First-principles data

Sn substituting for Ni at the Σ9 (221)[1-10] symmetric tilt grain boundary in CsCl-type NiAl, one solute atom per 0.74 nm²; DFT (PBEsol) (remark: not checked against measurements); segregation energy from a substitutional site in bulk NiAl (negative if bound) (most stable site): -1.79 eV